First-principles data

At the DFT-PBE level, Pb2HfSnO6 in Pmm2, orthorhombic (+2% biaxial strain in the (010) plane) shows a volume of 14.8 Å³/atom.